{"formula": "an N vacancy with added 2 H near the interface of Al2O3 on GaN(0001)", "case": "0.9 Å into the GaN from interface 2, the N face, (000-1), of GaN against Al2O3", "xc": "r²SCAN", "remark": "one site in one model; not checked against measurements", "binding energy (positive if bound) relative to 2 separate atoms of interstitial H 5.1 Å into the GaN (Fermi level at mid-gap of GaN) [eV]": 2.16, "binding energy (positive if bound) relative to 2 separate atoms of interstitial H 5.1 Å into the GaN (Fermi level at the CBM of GaN) [eV]": 3.13}